Computed values

We ran collision-limit rate theory on r²SCAN-D4//ωB97X-D3(BJ) on the gas-phase ligand exchange TiHCl3 + BH3 → TiH2Cl2 + BH2Cl (remark: not checked against measurements; no saddle was found, and the real rate may be far lower; the pair may be trapped as a complex) and found that its log10 of an upper limit on the rate constant (cm³ molecule⁻¹ s⁻¹) at 100 °C in the high-pressure limit is -23.1, its log10 of an upper limit on the rate constant (cm³ molecule⁻¹ s⁻¹) at 200 °C in the high-pressure limit is -19.9, its log10 of an upper limit on the rate constant (cm³ molecule⁻¹ s⁻¹) at 300 °C in the high-pressure limit is -17.9 and its log10 of an upper limit on the rate constant (cm³ molecule⁻¹ s⁻¹) at 400 °C in the high-pressure limit is -16.4.
When ZrH3F + SiH4 → ZrH4 + SiH3F (gas-phase ligand exchange) is calculated with collision-limit rate theory on CCSD(T)//ωB97X-D3(BJ) (remark: not checked against measurements; no saddle was found, and the real rate may be far lower), the log10 of an upper limit on the rate constant (cm³ molecule⁻¹ s⁻¹) at 100 °C in the high-pressure limit is -27.4, the log10 of an upper limit on the rate constant (cm³ molecule⁻¹ s⁻¹) at 200 °C in the high-pressure limit is -23.5, the log10 of an upper limit on the rate constant (cm³ molecule⁻¹ s⁻¹) at 300 °C in the high-pressure limit is -21.0 and the log10 of an upper limit on the rate constant (cm³ molecule⁻¹ s⁻¹) at 400 °C in the high-pressure limit is -19.2.
When AlH2(CH3) + BH3 → AlH3 + BH2CH3 (gas-phase ligand exchange) is calculated with collision-limit rate theory on r²SCAN-D4//ωB97X-D3(BJ) (remark: not checked against measurements; no saddle was found, and the real rate may be far lower; the pair may be trapped as a complex), the log10 of an upper limit on the rate constant (cm³ molecule⁻¹ s⁻¹) at 100 °C in the high-pressure limit is -9.2, the log10 of an upper limit on the rate constant (cm³ molecule⁻¹ s⁻¹) at 200 °C in the high-pressure limit is -9.1, the log10 of an upper limit on the rate constant (cm³ molecule⁻¹ s⁻¹) at 300 °C in the high-pressure limit is -9.1 and the log10 of an upper limit on the rate constant (cm³ molecule⁻¹ s⁻¹) at 400 °C in the high-pressure limit is -9.1.
We ran collision-limit rate theory on PW6B95-D3(BJ)//ωB97X-D3(BJ) on the gas-phase protonolysis SnCl2 + CH3CH(CH3)OH → Sn(CH3CH(CH3)O)Cl + HCl (remark: the same calculation in ωB97M-V missed its lab check on rates; no saddle was found, and the real rate may be far lower) and found that its log10 of an upper limit on the rate constant (cm³ molecule⁻¹ s⁻¹) at 100 °C in the high-pressure limit is -18.0, its log10 of an upper limit on the rate constant (cm³ molecule⁻¹ s⁻¹) at 200 °C in the high-pressure limit is -16.5, its log10 of an upper limit on the rate constant (cm³ molecule⁻¹ s⁻¹) at 300 °C in the high-pressure limit is -15.5 and its log10 of an upper limit on the rate constant (cm³ molecule⁻¹ s⁻¹) at 400 °C in the high-pressure limit is -14.8.
We ran collision-limit rate theory on r²SCAN-D4//ωB97X-D3(BJ) on the gas-phase ligand exchange Ni(tmeda)Cl2 + Al(CH3)3 → Ni(tmeda)(CH3)Cl + Al(CH3)2Cl (tmeda: tetramethylethylenediamine) (remark: not checked against measurements; no saddle was found, and the real rate may be far lower; a ground state's spin is unsure) and found that its log10 of an upper limit on the rate constant (cm³ molecule⁻¹ s⁻¹) at 100 °C in the high-pressure limit is -12.3, its log10 of an upper limit on the rate constant (cm³ molecule⁻¹ s⁻¹) at 200 °C in the high-pressure limit is -11.5, its log10 of an upper limit on the rate constant (cm³ molecule⁻¹ s⁻¹) at 300 °C in the high-pressure limit is -11.0 and its log10 of an upper limit on the rate constant (cm³ molecule⁻¹ s⁻¹) at 400 °C in the high-pressure limit is -10.6.
When the gas-phase protolysis Hf(CH3O)4 + HCOOH → Hf(CH3O)3(HCOO) + CH3OH is calculated with collision theory for hard spheres 5 Å across (remark: not checked against measurements; no saddle was found, and the real rate may be far lower), the log10 of an upper limit on the rate constant (cm³ molecule⁻¹ s⁻¹) at 100 °C in the high-pressure limit is -9.5, the log10 of an upper limit on the rate constant (cm³ molecule⁻¹ s⁻¹) at 200 °C in the high-pressure limit is -9.4, the log10 of an upper limit on the rate constant (cm³ molecule⁻¹ s⁻¹) at 300 °C in the high-pressure limit is -9.4 and the log10 of an upper limit on the rate constant (cm³ molecule⁻¹ s⁻¹) at 400 °C in the high-pressure limit is -9.3.
When MoH(O)2Cl + BH3 → MoH2(O)2 + BH2Cl (gas-phase ligand exchange) is calculated with collision-limit rate theory on ωB97M-V//ωB97X-D3(BJ) (remark: not checked against measurements; no saddle was found, and the real rate may be far lower; the pair may be trapped as a complex), the log10 of an upper limit on the rate constant (cm³ molecule⁻¹ s⁻¹) at 100 °C in the high-pressure limit is -15.7, the log10 of an upper limit on the rate constant (cm³ molecule⁻¹ s⁻¹) at 200 °C in the high-pressure limit is -14.3, the log10 of an upper limit on the rate constant (cm³ molecule⁻¹ s⁻¹) at 300 °C in the high-pressure limit is -13.3 and the log10 of an upper limit on the rate constant (cm³ molecule⁻¹ s⁻¹) at 400 °C in the high-pressure limit is -12.7.
When the gas-phase ligand exchange CoCl2 + SiH3N(CH3)2 → Co(N(CH3)2)Cl + SiH3Cl is calculated with collision-limit rate theory on r²SCAN-D4//ωB97X-D3(BJ) (remark: not checked against measurements; no saddle was found, and the real rate may be far lower), the log10 of an upper limit on the rate constant (cm³ molecule⁻¹ s⁻¹) at 100 °C in the high-pressure limit is -12.0, the log10 of an upper limit on the rate constant (cm³ molecule⁻¹ s⁻¹) at 200 °C in the high-pressure limit is -11.3, the log10 of an upper limit on the rate constant (cm³ molecule⁻¹ s⁻¹) at 300 °C in the high-pressure limit is -10.8 and the log10 of an upper limit on the rate constant (cm³ molecule⁻¹ s⁻¹) at 400 °C in the high-pressure limit is -10.5.
When ScHBr2 + SiH4 → ScH2Br + SiH3Br (gas-phase ligand exchange) is calculated with collision-limit rate theory on PBE0-D3(BJ)//ωB97X-D3(BJ) (remark: not checked against measurements; no saddle was found, and the real rate may be far lower), the log10 of an upper limit on the rate constant (cm³ molecule⁻¹ s⁻¹) at 100 °C in the high-pressure limit is -29.1, the log10 of an upper limit on the rate constant (cm³ molecule⁻¹ s⁻¹) at 200 °C in the high-pressure limit is -24.7, the log10 of an upper limit on the rate constant (cm³ molecule⁻¹ s⁻¹) at 300 °C in the high-pressure limit is -21.8 and the log10 of an upper limit on the rate constant (cm³ molecule⁻¹ s⁻¹) at 400 °C in the high-pressure limit is -19.8.
When the gas-phase protolysis Cu(iPr-amd) + CH3CH(CH3)OH → Cu(CH3CH(CH3)O) + HiPr-amd (HiPr-amd: N,N'-diisopropylacetamidine, iPr-amd: N,N'-diisopropylacetamidinate) is calculated with collision-limit rate theory on PW6B95-D3(BJ)//ωB97X-D3(BJ) (remark: the same calculation in ωB97M-V missed its lab check on rates; no saddle was found, and the real rate may be far lower; the pair may be trapped as a complex), the log10 of an upper limit on the rate constant (cm³ molecule⁻¹ s⁻¹) at 100 °C in the high-pressure limit is -16.2, the log10 of an upper limit on the rate constant (cm³ molecule⁻¹ s⁻¹) at 200 °C in the high-pressure limit is -14.7, the log10 of an upper limit on the rate constant (cm³ molecule⁻¹ s⁻¹) at 300 °C in the high-pressure limit is -13.7 and the log10 of an upper limit on the rate constant (cm³ molecule⁻¹ s⁻¹) at 400 °C in the high-pressure limit is -13.0.
We ran collision-limit rate theory on ωB97M-V//ωB97X-D3(BJ) on the gas-phase protolysis RhCl2I + HI → RhClI2 + HCl (remark: this method missed its lab check on rates; no saddle was found, and the real rate may be far lower; a ground state's spin is unsure; needs a change of spin, so may be far slower) and found that its upper limit on log10 of the high-pressure limiting rate coefficient in cm³ molecule⁻¹ s⁻¹ for the singlet channel at 100 °C is -9.6, its upper limit on log10 of the high-pressure limiting rate coefficient in cm³ molecule⁻¹ s⁻¹ for the singlet channel at 200 °C is -9.6, its upper limit on log10 of the high-pressure limiting rate coefficient in cm³ molecule⁻¹ s⁻¹ for the singlet channel at 300 °C is -9.5 and its upper limit on log10 of the high-pressure limiting rate coefficient in cm³ molecule⁻¹ s⁻¹ for the singlet channel at 400 °C is -9.5.
When the gas-phase insertion ZrCl4 + GeH2 → Zr(GeH2Cl)Cl3 is calculated with collision theory for hard spheres 5 Å across (remark: not checked against measurements; no saddle was found, and the real rate may be far lower; may be far slower at low pressure), the log10 of an upper limit on the rate constant (cm³ molecule⁻¹ s⁻¹) at 100 °C in the high-pressure limit is -9.5, the log10 of an upper limit on the rate constant (cm³ molecule⁻¹ s⁻¹) at 200 °C in the high-pressure limit is -9.5, the log10 of an upper limit on the rate constant (cm³ molecule⁻¹ s⁻¹) at 300 °C in the high-pressure limit is -9.4 and the log10 of an upper limit on the rate constant (cm³ molecule⁻¹ s⁻¹) at 400 °C in the high-pressure limit is -9.4.
When the homogeneous gas-phase protolytic reaction between TaH3Cl2 and H2 producing TaH4Cl and HCl is calculated with collision-limit rate theory on CCSD(T)//ωB97X-D3(BJ) (remark: the same calculation in ωB97M-V missed its lab check on rates; no saddle was found, and the real rate may be far lower), the log10 of an upper limit on the rate constant (cm³ molecule⁻¹ s⁻¹) at 100 °C in the high-pressure limit is -36.4, the log10 of an upper limit on the rate constant (cm³ molecule⁻¹ s⁻¹) at 200 °C in the high-pressure limit is -30.3, the log10 of an upper limit on the rate constant (cm³ molecule⁻¹ s⁻¹) at 300 °C in the high-pressure limit is -26.4 and the log10 of an upper limit on the rate constant (cm³ molecule⁻¹ s⁻¹) at 400 °C in the high-pressure limit is -23.6.
We ran collision theory for hard spheres 5 Å across on the gas-phase oxidative addition Rh(C2H4)Cp + HBr → RhH(C2H4)CpBr (remark: not checked against measurements; no saddle was found, and the real rate may be far lower; may be far slower at low pressure) and found that its log10 of an upper limit on the rate constant (cm³ molecule⁻¹ s⁻¹) at 100 °C in the high-pressure limit is -9.5, its log10 of an upper limit on the rate constant (cm³ molecule⁻¹ s⁻¹) at 200 °C in the high-pressure limit is -9.5, its log10 of an upper limit on the rate constant (cm³ molecule⁻¹ s⁻¹) at 300 °C in the high-pressure limit is -9.4 and its log10 of an upper limit on the rate constant (cm³ molecule⁻¹ s⁻¹) at 400 °C in the high-pressure limit is -9.4.
When the gas-phase protolysis ScBr2Cl + HCl → ScBrCl2 + HBr is calculated with collision-limit rate theory on r²SCAN-D4//ωB97X-D3(BJ) (remark: the same calculation in ωB97M-V missed its lab check on rates; no saddle was found, and the real rate may be far lower), the log10 of an upper limit on the rate constant (cm³ molecule⁻¹ s⁻¹) at 100 °C in the high-pressure limit is -9.7, the log10 of an upper limit on the rate constant (cm³ molecule⁻¹ s⁻¹) at 200 °C in the high-pressure limit is -9.7, the log10 of an upper limit on the rate constant (cm³ molecule⁻¹ s⁻¹) at 300 °C in the high-pressure limit is -9.6 and the log10 of an upper limit on the rate constant (cm³ molecule⁻¹ s⁻¹) at 400 °C in the high-pressure limit is -9.6.
We ran collision-limit rate theory on ωB97M-V//ωB97X-D3(BJ) on the gas-phase protolysis IrCl(CO)3 + HN(CH3)2 → Ir(N(CH3)2)(CO)3 + HCl (remark: this method missed its lab check on rates; no saddle was found, and the real rate may be far lower) and found that its log10 of an upper limit on the rate constant (cm³ molecule⁻¹ s⁻¹) at 100 °C in the high-pressure limit is -25.2, its log10 of an upper limit on the rate constant (cm³ molecule⁻¹ s⁻¹) at 200 °C in the high-pressure limit is -22.1, its log10 of an upper limit on the rate constant (cm³ molecule⁻¹ s⁻¹) at 300 °C in the high-pressure limit is -20.1 and its log10 of an upper limit on the rate constant (cm³ molecule⁻¹ s⁻¹) at 400 °C in the high-pressure limit is -18.7.
We ran collision-limit rate theory on ωB97M-V//ωB97X-D3(BJ) on the gas-phase protolysis MoH3Cl2 + H2 → MoH4Cl + HCl (remark: this method missed its lab check on rates; no saddle was found, and the real rate may be far lower) and found that its log10 of an upper limit on the rate constant (cm³ molecule⁻¹ s⁻¹) at 100 °C in the high-pressure limit is -27.6, its log10 of an upper limit on the rate constant (cm³ molecule⁻¹ s⁻¹) at 200 °C in the high-pressure limit is -23.4, its log10 of an upper limit on the rate constant (cm³ molecule⁻¹ s⁻¹) at 300 °C in the high-pressure limit is -20.7 and its log10 of an upper limit on the rate constant (cm³ molecule⁻¹ s⁻¹) at 400 °C in the high-pressure limit is -18.8.
When ZrHF3 + AlH3 → ZrH2F2 + AlH2F (gas-phase ligand exchange) is calculated with collision-limit rate theory on ωB97M-V//ωB97X-D3(BJ) (remark: not checked against measurements; no saddle was found, and the real rate may be far lower; the pair may be trapped as a complex), the log10 of an upper limit on the rate constant (cm³ molecule⁻¹ s⁻¹) at 100 °C in the high-pressure limit is -14.7, the log10 of an upper limit on the rate constant (cm³ molecule⁻¹ s⁻¹) at 200 °C in the high-pressure limit is -13.3, the log10 of an upper limit on the rate constant (cm³ molecule⁻¹ s⁻¹) at 300 °C in the high-pressure limit is -12.5 and the log10 of an upper limit on the rate constant (cm³ molecule⁻¹ s⁻¹) at 400 °C in the high-pressure limit is -11.9.
When the vapor-phase conversion of [Co(tmeda)Cl2] and AlH(CH3)2 into [CoH(tmeda)Cl] and Al(CH3)2Cl via exchange of ligands (tmeda: tetramethylethylenediamine) is calculated with collision-limit rate theory on r²SCAN-D4//ωB97X-D3(BJ) (remark: not checked against measurements; no saddle was found, and the real rate may be far lower), the log10 of an upper limit on the rate constant (cm³ molecule⁻¹ s⁻¹) at 100 °C in the high-pressure limit is -9.8, the log10 of an upper limit on the rate constant (cm³ molecule⁻¹ s⁻¹) at 200 °C in the high-pressure limit is -9.7, the log10 of an upper limit on the rate constant (cm³ molecule⁻¹ s⁻¹) at 300 °C in the high-pressure limit is -9.6 and the log10 of an upper limit on the rate constant (cm³ molecule⁻¹ s⁻¹) at 400 °C in the high-pressure limit is -9.5.
We ran collision theory for hard spheres 5 Å across on the gas-phase ligand exchange Hf(N(CH3)2)4 + Al(CH3)2Cl → Hf(N(CH3)2)3Cl + Al(N(CH3)2)(CH3)2 (remark: not checked against measurements; no saddle was found, and the real rate may be far lower; one step's saddle wasn't found in DFT; the pair may be trapped as a complex) and found that its log10 of an upper limit on the rate constant (cm³ molecule⁻¹ s⁻¹) at 100 °C in the high-pressure limit is -9.6, its log10 of an upper limit on the rate constant (cm³ molecule⁻¹ s⁻¹) at 200 °C in the high-pressure limit is -9.5, its log10 of an upper limit on the rate constant (cm³ molecule⁻¹ s⁻¹) at 300 °C in the high-pressure limit is -9.5 and its log10 of an upper limit on the rate constant (cm³ molecule⁻¹ s⁻¹) at 400 °C in the high-pressure limit is -9.5.
We ran collision-limit rate theory on PW6B95-D3(BJ)//ωB97X-D3(BJ) on the homogeneous gas-phase protolytic reaction between HfHI3 and H2 producing HfH2I2 and HI (remark: the same calculation in ωB97M-V missed its lab check on rates; no saddle was found, and the real rate may be far lower) and found that its log10 of an upper limit on the rate constant (cm³ molecule⁻¹ s⁻¹) at 100 °C in the high-pressure limit is -34.4, its log10 of an upper limit on the rate constant (cm³ molecule⁻¹ s⁻¹) at 200 °C in the high-pressure limit is -28.6, its log10 of an upper limit on the rate constant (cm³ molecule⁻¹ s⁻¹) at 300 °C in the high-pressure limit is -24.8 and its log10 of an upper limit on the rate constant (cm³ molecule⁻¹ s⁻¹) at 400 °C in the high-pressure limit is -22.2.
When the gas-phase protonolysis CuI + (CH3)2NNH2 → Cu(CH3N(CH3)NH) + HI is calculated with collision-limit rate theory on CCSD(T)//ωB97X-D3(BJ) (remark: the same calculation in ωB97M-V missed its lab check on rates; no saddle was found, and the real rate may be far lower; the pair may be trapped as a complex), the log10 of an upper limit on the rate constant (cm³ molecule⁻¹ s⁻¹) at 100 °C in the high-pressure limit is -30.6, the log10 of an upper limit on the rate constant (cm³ molecule⁻¹ s⁻¹) at 200 °C in the high-pressure limit is -26.2, the log10 of an upper limit on the rate constant (cm³ molecule⁻¹ s⁻¹) at 300 °C in the high-pressure limit is -23.3 and the log10 of an upper limit on the rate constant (cm³ molecule⁻¹ s⁻¹) at 400 °C in the high-pressure limit is -21.3.
We ran collision-limit rate theory on PBE0-D3(BJ)//ωB97X-D3(BJ) on the gas-phase protonolysis CoCl2 + HN(CH3)2 → Co(N(CH3)2)Cl + HCl (remark: the same calculation in ωB97M-V missed its lab check on rates; no saddle was found, and the real rate may be far lower; the pair may be trapped as a complex) and found that its log10 of an upper limit on the rate constant (cm³ molecule⁻¹ s⁻¹) at 100 °C in the high-pressure limit is -19.5, its log10 of an upper limit on the rate constant (cm³ molecule⁻¹ s⁻¹) at 200 °C in the high-pressure limit is -17.3, its log10 of an upper limit on the rate constant (cm³ molecule⁻¹ s⁻¹) at 300 °C in the high-pressure limit is -15.8 and its log10 of an upper limit on the rate constant (cm³ molecule⁻¹ s⁻¹) at 400 °C in the high-pressure limit is -14.7.
We ran collision-limit rate theory on PW6B95-D3(BJ)//ωB97X-D3(BJ) on WH3(O)Cl + BH3 → WH4(O) + BH2Cl (gas-phase ligand exchange) (remark: not checked against measurements; no saddle was found, and the real rate may be far lower; the pair may be trapped as a complex) and found that its log10 of an upper limit on the rate constant (cm³ molecule⁻¹ s⁻¹) at 100 °C in the high-pressure limit is -21.8, its log10 of an upper limit on the rate constant (cm³ molecule⁻¹ s⁻¹) at 200 °C in the high-pressure limit is -19.0, its log10 of an upper limit on the rate constant (cm³ molecule⁻¹ s⁻¹) at 300 °C in the high-pressure limit is -17.1 and its log10 of an upper limit on the rate constant (cm³ molecule⁻¹ s⁻¹) at 400 °C in the high-pressure limit is -15.8.